compound  symmetry  system  functional  lattice parameter along the a axis [Å]  length of lattice vector c [Å]  mass density [g/cc]  ⟨d_NN⟩ [Å]  min. La–1NN distance [Å]  maximum distance from La to its first-shell neighbors [Å]
LaLuO₃  P3m1  (0001) in-plane biaxial strain of +1.2%  GGA-PBE  3.809  5.917  8.081  2.282  2.365  2.667